Simulation summary

Within r2SCAN+rVV10, orthorhombic NaZrNSe [Pmmn] is found to have a lowest optical vibration of 80 cm⁻¹, a highest vibration at Γ, with the longitudinal shift of 632 cm⁻¹ and a total width of the hyperbolic ranges of 353 cm⁻¹.

Within r2SCAN+rVV10, RbBiTi2O6 [P4/mmm] is found to have a lowest optical vibration of 56 cm⁻¹, a highest vibration at Γ, with the longitudinal shift of 1009 cm⁻¹ and a total width of the hyperbolic ranges of 452 cm⁻¹.

Within r2SCAN+rVV10, 6H-PbI2 is found to have a lowest optical vibration of 13 cm⁻¹ and a top vibration frequency of 127 cm⁻¹.

Within r2SCAN+rVV10, Tl2ICl [Fm-3m] is found to have a lowest optical vibration of 39 cm⁻¹ and a highest vibration at Γ, with the longitudinal shift of 126 cm⁻¹.

Within r2SCAN+rVV10, beta-GaS [P6_3/mmc] is found to have a lowest optical vibration of 23 cm⁻¹, a highest vibration at Γ, with the longitudinal shift of 366 cm⁻¹ and a total width of the hyperbolic ranges of 48 cm⁻¹.

Within r2SCAN+rVV10, orthorhombic AgAlI4 [Cmcm] is found to have a lowest optical vibration of -8 cm⁻¹ and a highest vibration at Γ, with the longitudinal shift of 364 cm⁻¹.

Within r2SCAN+rVV10, orthorhombic CdBe2Br6 [Pmm2] is found to have a lowest optical vibration of 20 cm⁻¹, a highest vibration at Γ, with the longitudinal shift of 580 cm⁻¹ and a total width of the hyperbolic ranges of 209 cm⁻¹.

orthorhombic TlC2N3 [Imm2] was studied in r2SCAN+rVV10, where its lowest optical vibration equals 58 cm⁻¹, its highest vibration at Γ, with the longitudinal shift equals 2268 cm⁻¹, its total width of the hyperbolic ranges equals 174 cm⁻¹ and its lowest polar vibration equals 58 cm⁻¹.

triclinic PbGeBr2Cl2 [P1] was studied in r2SCAN+rVV10, where its lowest optical vibration equals 45 cm⁻¹, its highest vibration at Γ, with the longitudinal shift equals 277 cm⁻¹, its total width of the hyperbolic ranges equals 173 cm⁻¹ and its lowest polar vibration equals 45 cm⁻¹.

Be2GeF6 [C2] was studied in r2SCAN+rVV10, where its lowest optical vibration equals 93 cm⁻¹, its highest vibration at Γ, with the longitudinal shift equals 980 cm⁻¹ and its total width of the hyperbolic ranges equals 478 cm⁻¹.

Within r2SCAN+rVV10, LiBe2F5 [C2/c] is found to have a lowest optical vibration of 34 cm⁻¹, a highest vibration at Γ, with the longitudinal shift of 1031 cm⁻¹, a total width of the hyperbolic ranges of 441 cm⁻¹ and a lowest polar vibration of 321 cm⁻¹.

Within r2SCAN+rVV10, orthorhombic Mo2O6·H2O [Cmc2_1] is found to have a lowest optical vibration of 27 cm⁻¹ and a highest vibration at Γ, with the longitudinal shift of 3547 cm⁻¹.